Calculated properties

InGa2Se3 (space group No. 8), gap: HSE06, wavelength: 589, thickness: 500 / an independent-particle absorption spectrum (r2SCAN, shifted to HSE06's gap) / theoretical offset of the absorption edge above Eg: 0.23 eV / refractive index at 589 nm: 2.88 / birefringence (λ = 589 nm): 0.020